DFT results

Compound	Symmetry	Case	Functional	Remark	Result
3C-SiC	F-43m	interstitial Na	DD-RSH-CAM + a hydrogenic model with r2SCAN's band mass	a lower state may be missing; this method missed its lab check	ε(+1/0) − E$_v$ 2.40 eV; E$_c$ − ε(+1/0) 0.04 eV
β-silicon nitride	P6$_3$/m	point defect $\mathrm{Mg_{Si}}$, in its lowest form at each charge	DFT-HSE06	not checked against measurements	ε(0/-1) − E$_v$ 0.54 eV; dε(0/-1)/dP, referenced to the VBM -2 meV/GPa; pressure coefficient of E$_C$ − ε(0/-1) 16 meV/GPa
rutile germania	-	nearest-neighbor $\mathrm{N_{O}}$–$\mathrm{H_{i}}$ pair, in its lowest form at each charge	DD-r2SCAN	not checked against measurements	ε(+1/0) − E$_v$ 1.05 eV; dε(+1/0)/dP, referenced to the VBM -10 meV/GPa; pressure coefficient of E$_C$ − ε(+1/0) 62 meV/GPa
N_Se defect in a free-standing 1T-HfSe$_2$ monolayer	-	-	dielectric-dependent range-separated hybrid r2SCAN	a shallow level, mostly set by the cell's size; depends on the cell's size; such values missed their lab check	ε(0/-1) − E$_v$ 0.52 eV; E$_c$ − ε(0/-1) 1.54 eV; charge-state transition energy E(0/-1) on the absolute vacuum scale -5.98 eV
GeSi$_3$	P$\bar{4}$m2	point defect $\mathrm{N_{Ge}}$, an ordered alloy	r2SCAN with HSE06 band edges	this method missed its lab check	ε(+1/0) − E$_v$ 0.24 eV; E$_c$ − ε(+1/0) 0.69 eV
gallium nitride	-	point defect $\mathrm{Ti_{i}}$	DD-RSH-CAM	a lower state may be missing; less sure for a partly filled d or f shell; this method missed its lab check	ε(+4/+3) − E$_v$ 0.82 eV; E$_c$ − ε(+4/+3) 2.82 eV; ε(+3/+2) − E$_v$ 2.25 eV; E$_c$ − ε(+3/+2) 1.39 eV
silicon	-	point defect $\mathrm{Rh_{i}}$, in its lowest form at each charge	DFT-HSE06	-	ε(+1/0) − E$_v$ 0.18 eV; dε(+1/0)/dP, referenced to the VBM -6 meV/GPa; pressure coefficient of E$_C$ − ε(+1/0) -12 meV/GPa
Al$_7$InN$_8$	Cm	point defect $\mathrm{Be_{Al}}$, an ordered alloy, on the 4b site with 4 N neighbours at a mean 1.89 Å	DFT-HSE06	the host's gap may be too narrow; not checked against measurements	ε(0/-1) − E$_v$ 1.00 eV; E$_c$ − ε(0/-1) 3.55 eV
extra Co atom in organosilicate glass (SiCOH) with one methyl group to each Si	-	mean over cells' lowest sites	PBEsol on r2SCAN geometries	not checked against measurements; the glass is a bond-switching model	ε(+2/+1) − E$_v$ 0.73 eV
sinoite (disilicon dinitride oxide)	-	point defect $\mathrm{V_{Si}}$, net spin 0 μB at charge 0 and 1 μB at charge -1, in a metastable form at charge -1	DD-r2SCAN	one charge is never the lowest (negative U)	ε(0/-1) − E$_v$ 3.88 eV; E$_c$ − ε(0/-1) 4.17 eV
ferroelectric LiTaO3	R3c	interstitial N	DD-RSH-CAM	a lower state may be missing; this method missed its lab check	ε(-1/-3) − E$_v$ 5.10 eV; E$_c$ − ε(-1/-3) 1.52 eV
aluminum nitride	-	point defect $\mathrm{Ca_{Al}}$, net spin 1 μB at charge 0 and 0 μB at charge -1	DFT-HSE06	-	ε(0/-1) − E$_v$ 1.02 eV; E$_c$ − ε(0/-1) 4.58 eV